compound, space group, case, method, remark, result
InSbS, C2/m, "sheet, 1 layer", HSEsol, -, ionization energy 5.81 eV
NaAlP2S6, "Fdd2, no. 43", "neutral Li interstitial (Li_i), relative to the pure elements, supercell of 40 atoms", r2SCAN meta-GGA, -, defect formation energy -0.27 eV
MgPbSnSe3, P3m1, "Bi substituting for Sn, 1 in 4", HSE06 hybrid DFT, -, calculated widest gap near the Fermi level 0.316 eV; calculated gap between filled and empty levels 0.000 eV
Co7Pd2Ni, "P3m1, no. 156", "Cu substitutional on Co (CuCo) (site 4 of 7), x_Cu = 14.3%", DFT (PBEsol), -, density of states within about 0.4 eV of the Fermi level 0.960 states/eV per atom; spin polarisation near the Fermi level -59.58 %; net spin moment of the cell 11.28 μB; largest spin moment on one atom 1.819 μB
(0001)-oriented MoPd2 surface, "R-3m, no. 166", thickness t = 13.4 Å, BLYP, -, work function 3.95 eV
Ca2Pt2GaSn3, Cm, "(010) surface, 8.7 Å film", DFT (PBEsol), -, surface energy 0.98 J/m2
(100)-oriented IrPt3 surface, "P4/nmm, no. 129", thickness t = 6.9 Å, HSEsol, -, density of states within about 0.2 eV of the Fermi level 0.986 states/eV per atom
Hf2ZrN2, R3m, "(11-20) surface, 8.0 Å film", HSE12s, -, work function 3.43 eV
CuAg3Zn2Si2S8, "P1, no. 1", -, DFT (PBEsol), -, volume 19.5 Å³/atom
Y2PtIn, -, "(110)-oriented slab, film thickness ~10 Å, plane indexed on the ordered lattice, Cd replacing the outermost In atoms", r2SCAN meta-GGA, -, work function 3.37 eV
Si4CGe3, "I-42m, no. 121", "P substitutional on C (PC), 1 out of 8", GFN1-xTB (tight binding), -, calculated widest gap near the Fermi level 0.277 eV; calculated gap between filled and empty levels 0.000 eV
LaScP2, "R-3m, no. 166", -, OFR2, doubtful: it includes the strain energy of another functional's geometry, energy of formation -1.61 eV/atom
SrCaYO3, "C2/m, no. 12", -, MACE-MPA-0 (machine-learned potential), -, transverse speed of sound in a polycrystal 3.566 km/s; elastic Debye temperature 469.3 K
ordered Cd0.125Hg0.875S0.5Se0.5, "Pm, no. 6", "neutral S on the Se site (SSe) (site 1 of 4), 32 atoms/cell", HSE06 hybrid DFT, -, calculated widest gap near the Fermi level 0.245 eV; calculated gap between filled and empty levels 0.245 eV
GdNi3PdIn, "R3m, no. 160", -, DFT (PBEsol), doubtful: the cell and its end members may not have kept one structure, energy of mixing from GdNi4In and GdPd4In in the F-43m structure 5.962 meV/atom
ordered InAs0.5Sb0.5, "P1, no. 1", -, TM, -, calculated gap between filled and empty levels 0.000 eV